DFT results

C6H10O3 (space group P32) / r²SCAN+D3(BJ) / lowest optical phonon at the zone centre (negative if imaginary): 33.12 cm⁻¹
C12H4I4O2S4 (space group P-1), at 3 GPa / r²SCAN+D4 / calculated band gap: 0.00 eV